an isolated Rh adatom at an Cu-alloyed A-type step edge on Rh(111) (Cu in alternate edge sites) was studied in RPBE (remark: the added element's arrangement is assumed), where its step-foot site energy referenced to the terrace equals -0.917 eV.
Within r2SCAN+rVV10, an isolated Ir adatom at an Sb-alloyed A-type step edge on Ir(111) (Sb in alternate edge sites) (remark: the adatom is metastable, as it's lower once it enters or rearranges the surface; the added element's arrangement is assumed) is found to have a step-foot site energy referenced to the terrace of -1.323 eV.
Within RPBE, a single Cu adatom at a B step (with a triangular microfacet), with Zn in every second site of its edge, of Cu(111) (remark: the added element's arrangement is assumed) is found to have a step-foot site energy referenced to the terrace of -0.486 eV.
Within r2SCAN+rVV10, a single Ni adatom at an A step (with a square microfacet) of Ru(0001) (remark: the slab's magnetism may be an artefact) is found to have a step-foot site energy referenced to the terrace of -0.952 eV.